Calculated properties

Task: estimate the optB86b-vdW result for monoclinic ScSe3 (space group P2_1/m, monoclinic).
Answer: interlayer sliding barrier 5.73 meV Å⁻² and sliding energy barrier (higher value if there are two interlayer gaps) 5.73 meV Å⁻²

Task: estimate the r2SCAN result for rhombohedral Li2Y2Zn15 (space group R-3m, rhombohedral).
Answer: crystallographic density Dx 6.59 g/cm³, energy relative to competing phases -7 meV per atom, cohesive energy per atom 2.06 eV/atom and density of states at the Fermi energy 0.32 per eV per atom

Task: estimate the r2SCAN result for orthorhombic Hf24Si15Sb (space group Imm2, orthorhombic).
Answer: elastic shear modulus 104 GPa and Young's modulus E 253 GPa

Task: estimate the r2SCAN+rVV10 result for tetragonal Zn2SiSe4 (space group I-42m, tetragonal).
Answer: elastic shear modulus 25 GPa and Young's modulus E 64 GPa

Task: estimate the r2SCAN result for a (010)-oriented orthorhombic YSnGe surface (space group Cmcm, orthorhombic).
Answer: surface energy per unit area 0.99 J m-2

Task: estimate the G₀W₀@r2SCAN result for Ge2As2Te5 (space group P-3m1).
Answer: bandgap calculated with G0W0 0.42 eV

Task: estimate the r2SCAN result for MgZr5N6 (space group C2/m).
Answer: bulk modulus 245 GPa

Q: What does r2SCAN give for a neutral O vacancy in NaAgO (space group I4/mmm) (O-rich)?
A: The formation enthalpy is 2.97 eV.

Task: estimate the HSE06 result for orthorhombic LaYO3 (space group Pnma).
Answer: calculated band gap 6.34 eV

Q: What does r2SCAN give for the point defect V_N⁰ in hexagonal Hf3TaN2 (space group P6_3/mmc, hexagonal) (N-rich)?
A: The formation enthalpy is 3.90 eV.

Task: estimate the RPBE result for the (150) surface of Hf2ZnN (space group Cmcm) (remark: on (150)).
Answer: Ea(N2(g) dissociative adsorption, RPBE) 0.00 eV

Task: estimate the r2SCAN result for La15Ni20BeP20O10 (space group I4/m) (no spin).
Answer: crystallographic density Dx 6.23 g/cm³, cohesive energy per atom 5.48 eV/atom and density of states at the Fermi energy 0.37 per eV per atom